DFT results

We ran TASK on V_O + S near the interface of a-HfO2 on a-In2O3 (0.6 angstroms inside the In2O3 (amorphous) from interface 1) (remark: one site in one model; a metastable level in HSE06; the glass itself may hold the carrier; includes a wider rearrangement of the stack; the same calculation in HSE06 missed its lab check) and found that its (+2/+1) charge transition level above the a-In2O3 VBM is 1.37 eV and its (+1/0) charge transition level above the a-In2O3 VBM is 0.43 eV. When wurtzite AlN doped with 33.3% Y on the cation sites (single-domain (0001) epitaxial film, -1% biaxial strain, alloy modeled by one Al32Y16N48 SQS) is calculated with DFT-PBEsol (remark: the same calculation in r2SCAN+rVV10 missed its lab check), the d33,eff of a clamped film along the film normal is 9.08 pm/V. When imidazole adsorbed on bare (100) face of TiN (1.16 nm² supercell) is calculated with optB88-vdW//r2SCAN+rVV10 (remark: not checked against measurements; its electronic state is in doubt), the ΔE_ads for the molecularly adsorbed state (negative = stable) is -1.11 eV. When the band of the bend of SiH bonded to three Si (2 modes per cell) at the reacting site before the step SbH3(g) → SbH2* + H* (at two bonded surface atoms (bare Si and bare Si)) on otherwise hydrogen-covered silicon (110) face (cell area 1.3 nm²) is calculated with DFT-PBEsol (remark: not checked against measurements; rough, from few k-points), the total in-plane IR intensity per cell (both components added) is 550 km/mol. When the gas-phase ion-pair dissociation e⁻ + RuF3(NH2) → RuF2(NH2)⁺ + F⁻ + e⁻ is calculated with B2GP-PLYP-D3(BJ)//ωB97X-D3(BJ) (remark: not checked against measurements; a ground state's spin is unsure; spin-contaminated), the thermochemical threshold at 0 K is 9.15 eV. When the gas-phase reaction AlMe2(NMe2) → AlHMe2 + MeN=CH2 is calculated with ωB97M(2)//PBE0-D3(BJ) (remark: not checked against measurements; the saddle lies below the separated products), the ΔH‡ (298 K), one step is 166.8 kJ mol⁻¹. When thiophene adsorbed on a-Al2O3 slab with 7.2 surface OH per nm² (1.11 nm² surface unit cell, gas-phase pressure of 10 Pa) is calculated with transition-state theory on ωB97M-V//r2SCAN+rVV10 (remark: not checked against measurements; includes a surface proton's move; one patch of a glass that a learned potential made; the slab has a lower form), the lg θ_eq for molecular adsorption at 250 °C, with no reactions considered is -5.4. We ran binary-encounter-Bethe (BEB) theory on Hartree-Fock orbitals with an ωB97M-V threshold on gaseous BH2Ph (name: phenylborane) (remark: not checked against measurements) and found that its total electron impact ionisation cross-section at 10 eV is 0.189 Å², its total electron impact ionisation cross-section at 12 eV is 0.877 Å², its total electron impact ionisation cross-section at 15 eV is 2.30 Å², its total electron impact ionisation cross-section at 20 eV is 5.36 Å², its total electron impact ionisation cross-section at 30 eV is 10.1 Å² and its total electron impact ionisation cross-section at 50 eV is 14.0 Å². We ran r2SCAN+rVV10 on the reaction Si-O + HF → Si-F + H-O of one molecule with one Si-O bond in amorphous SiO2 (low density) (attack on Si bonded to 4 O, cleaving one typical 1.62 Å bond to O that bridges 2 Si at 125°) (remark: this method missed its lab check on reaction energies; the glass is a bond-switching model; the attacked bond doesn't fully break) and found that its product-state energy with the free molecule plus empty glass as the zero of energy (negative = more stable) is 0.54 eV. We ran PBEsol + a Boltzmann size-effect model on Ni2Ga3 (P-3m1) (averaged over orientations, single crystal with fully diffuse surfaces) (remark: not checked against measurements; its bulk resistivity comes from a calculation that missed its lab check) and found that its electrical resistivity at T = 295 K for a square cross-section interconnect line with 5 nm width is 34.5 μΩ cm, its electrical resistivity at T = 295 K for a square cross-section interconnect line with 10 nm width is 21.0 μΩ cm, its electrical resistivity at T = 295 K for a square cross-section interconnect line with 20 nm width is 14.0 μΩ cm and its electrical resistivity at T = 295 K for a square cross-section interconnect line with 50 nm width is 9.83 μΩ cm. When gaseous cod (name: 1,5-cyclooctadiene) is calculated with r2SCAN-D4//ωB97X-D3(BJ) (remark: this method's mean absolute error is over its lab check's limit), the IP_vert is 8.43 eV. We ran transition-state theory on HSE06-D3(BJ)//r2SCAN+rVV10 on Mo(C6H6)2 adsorbed on Cu2O(100) surface bearing 5.6 bridging OH groups per nm², representing the native oxide of copper (1.43 nm² supercell) (remark: not checked against measurements; a structure isn't fully relaxed) and found that its Arrhenius parameter E_a of molecular desorption at 250 °C is 0.94 eV, its log10(k_des/s⁻¹) for molecular desorption at 150 °C is 5.3, its log10(k_des/s⁻¹) for molecular desorption at 250 °C is 7.5, its log10(k_des/s⁻¹) for molecular desorption at 350 °C is 8.9 and its log10(k_des/s⁻¹) for molecular desorption at 450 °C is 10.0. We ran HSE06 on r2SCAN geometries on an O atom (bonded to 1 In, 1 Ga and 2 Zn; 3.81 Å from the defect) at interstitial H (charge -1; as a hydroxyl; nearest metals Zn at 2.3 Å, Zn at 2.5 Å, Zn at 2.7 Å, In at 2.7 Å and In at 2.8 Å) in a-InGaZnO (In:Ga:Zn = 4:2:3) (remark: such values missed their lab check; a learned potential made the glass; it may ionize in a larger cell; metals trap two of the electrons, and in HSE06 such forms are almost never as stable as charge +1) and found that its ¹⁷O quadrupolar coupling constant C_Q is -1.89 MHz. When the elementary step CO* -> C* + O* on the Rh(211) surface is calculated with optB88-vdW//rev-vdW-DF2 (remark: not checked against measurements), the reaction energy relative to isolated adsorbed species, without coadsorbate interactions is 0.59 eV. We ran PBE0-D3(BJ) on the gas-phase reaction MgCp(SiMe3) → MgCp + SiMe3 (remark: not checked against measurements) and found that its bond dissociation enthalpy at 298 K is 229.0 kJ mol⁻¹ and its reaction entropy change at 298 K, 1 bar is 142 J/(mol K). We ran r2SCAN+rVV10 on yttrium and phosphorus co-doped tetragonal-phase HfO2 (P42/nmc), at 9.38% and 9.38% of cation sites, respectively (zero pressure, one Hf26Y3P3O64 SQS) (remark: the tetragonal cell is distorted, and is tetragonal only on average) and found that its mass per unit volume is 9.347 g/cc. We ran ωB97M-V//ωB97X-D3(BJ) on the gas-phase dissociation BMe2(OH2)⁺ → BMe2⁺ + H2O (remark: not checked against measurements) and found that its energy change on dissociation at 0 K is 1.57 eV. When the band of the bend of OH bonded to Ge (3 modes per cell) at the reacting site before the step O-H* + MoO2Cl2 → O-MoO2Cl* + HCl on Ge(100)-(2×1), with one OH and one H on each dimer, and every OH on the same side of the row (1.3 nm² cell) is calculated with DFT-PBEsol, the harmonic band position averaged over modes with intensities as weights is 914 cm^-1. We ran detailed balance with unit sticking on r2SCAN+rVV10//rev-vdW-DF2 on surface-bound Si(CH3)3(OC(CF3)(CHC(CF3)(O))) on Ru(0001) (remark: the same calculation in rev-vdW-DF2 missed its lab check on binding energies) and found that its log10 of the desorption rate constant in s⁻¹ at 200 °C is -17.0, its log10 of the desorption rate constant in s⁻¹ at 300 °C is -10.4 and its log10 of the desorption rate constant in s⁻¹ at 400 °C is -5.8. We ran B2GP-PLYP-D3(BJ)//ωB97X-D3(BJ) on the reaction LaH3(g) → LaH2(g) + H(g) (remark: not checked against measurements) and found that its ΔE_diss(0 K) is 2.79 eV. When an unsupported (001) nanosheet comprising 8 cationic layers of m-Hf0.5Zr0.5O2 (P21/c) (plane-by-plane Hf/Zr ordering, uncovered surfaces) is calculated with r2SCAN+rVV10 (remark: not checked against measurements), the cation sublattice layer spacing L7–L8 (L1 at the face with the higher vacuum level E_vac) is 2.640 Å. When the gas-phase dissociative electron attachment e⁻ + TiMe2 → TiMe⁻ + CH3 is calculated with CCSD(T)//ωB97X-D3(BJ) (remark: not checked against measurements), the thermochemical threshold at 0 K is 1.91 eV. When Ge2H6 adsorbed on Cl/Si0.5Ge0.5(100)-(2×1) (two Cl per dimer, one on each atom) (1.22 nm² supercell) is calculated with transition-state theory on HSE06-D3(BJ)//r2SCAN+rVV10 (remark: not checked against measurements; a lower, reacted state exists; one random arrangement of the alloy), the log10(k_des/s⁻¹) for molecular desorption at 150 °C is 12.7. When cubic Zr3Au2Al (#227) (relaxed using the r2SCAN functional) is calculated with PBEsol + Boltzmann transport with a constant mean free path (remark: not checked against measurements), the orbital contribution to the transverse MR ratio (3-axis avg., B·λ = 100 T·nm) is 7.3 %, the orbital contribution to the transverse MR ratio (3-axis avg., B·λ = 1000 T·nm) is 130 %, the orbital magnetoresistance with field parallel to current (average of three axes, B times mean free path = 100 T nm) is 4.6 % and the orbital magnetoresistance with field parallel to current (average of three axes, B times mean free path = 1000 T nm) is 57 %. We ran LC-ωPBE-D3(BJ)/SMD//B3LYP-D4 on the aqueous cleavage of the Si-Si bond of SiH2(OH)-SiH2BH3⁻ (a cluster model of boron-doped silicon) by HF (3 extra explicit H2O, [etchant] = 1 M, associative pathway) (remark: this method missed its lab check; the change with temperature is unreliable) and found that its log₁₀(k_TST/s⁻¹) per bond (80 °C, [etchant] = 1 M) is -10.3. When Y in place of Hf paired with a vacancy of O at the 180° domain wall on (100) in polar orthorhombic (Pca21) Hf0.5Zr0.5O2 (with the tetragonal pattern reversed and the polar layers in register, cations ordered in planes that alternate along c, charge +1, defect at (0, 0, 0) and (-0.25, -0.25, 0.25) of the non-polar parent's cell, 3-fold O site, one defect per 51 Å² of wall) is calculated with HSE06 on r2SCAN+rVV10 geometries (remark: not checked against measurements; uncorrected for its images' field, which can attract the wall), the abs(ΔE) between the two domains is 0.010 eV. We ran a mean-field microkinetic model on r2SCAN+rVV10//rev-vdW-DF2 (worse than guessing on published processes) on thermal ALD of CoAl on Al/Co-terminated CoAl(110) from Co(iPr-dad)2, then Al(CH3CH(CH2)CH3)3 (doses: 10 Pa for 2 s then 100 Pa for 10 s, with 5 s purges, iPr-dad: 1,4-diisopropyl-1,4-diazabutadiene) (remark: this model missed its lab check; the model has no sink for the precursor's carbon, so any that stays limits growth; the slab's lower magnetic state isn't used; no growth of CoAl, with solid C favoured; that may be false, as this functional puts deposition too far uphill) and found that its net GPC (Al, 100 °C) is 0.00 atoms/nm², its net GPC (Co, 100 °C) is 0.00 atoms/nm², its net GPC (Al, 300 °C) is 0.00 atoms/nm², its net GPC (Co, 300 °C) is 0.00 atoms/nm², its net GPC (Al, 400 °C) is 0.00 atoms/nm² and its net GPC (Co, 400 °C) is 0.00 atoms/nm². When B substituting for Si at the coincidence interface of tetragonal MoSi2(110) with Ta-terminated WC-type TaN(0001) (most stable site, one solute atom per 0.71 nm², matched at 4:9 surface cells, rotated by 0.1°, TaN strained by 2.8% and 2.5%) is calculated with DFT-r2SCAN (remark: an idealized interface, with no sites tried inside the TaN), the shortest B-Si distance from the solute is 2.31 Å, the shortest B-Mo distance from the solute is 2.32 Å, the shortest B-Ta distance from the solute is 2.37 Å, the Bader charge of the boron solute is -0.84 e and the atomic volume of the B solute (Voronoi) is 11.7 Å3. We ran DFT-HSE06 on the O_i–H_i complex in monoclinic InGaZnO4 (#10) (ordered cations, spin moment of 1 μB in the +2 charge state and 0 μB in the +1 charge state, with the +1 state in a metastable geometry) (remark: the pair isn't bound at some charges; one vibration describes it poorly; from an extrapolated curve; such barriers missed their lab check, and real ones can be far lower) and found that its Marcus electron-capture barrier, q = +2 is 0.22 eV and its E_b (Marcus), hole capture, q = +1 is 0.14 eV. When wurtzite AlN doped with 8.33% Sc on the cation sites ((0001) film, biaxial strain ε = -1%, one quasi-random cation arrangement in an Al44Sc4N48 cell) is calculated with r2SCAN+rVV10 (remark: this method missed its lab check), the electromechanical coupling factor kt² is 7.0 %. When the gas-phase dissociative ionization e⁻ + FSO3H → SO2(OH) + F⁺ + 2 e⁻ (parent molecule: fluorosulfonic acid) is calculated with PBE0-D3(BJ)//ωB97X-D3(BJ) (remark: not checked against measurements), the thermochemical threshold at 0 K is 21.84 eV. When an extra Sb atom in organosilicate glass (SiCOH) with one methyl group to each Si (Fermi level at mid-gap) is calculated with DD-PBE0 on r2SCAN geometries (remark: not checked against measurements; the glass is a bond-switching model), the stable charge state q is 0.00 e.